First-principles data

## Ti2SnN (space group R-3m), on the lattice of Ti2GeN
PBEsol results
DOS within ~0.2 eV of EF: 0.732 states/eV per atom
mean magnitude of the group velocity on the Fermi surface: 3.670 10⁵ m/s

## AgAlSeTe (space group I212121)
r2SCAN results
volume: 27.6 Å3/atom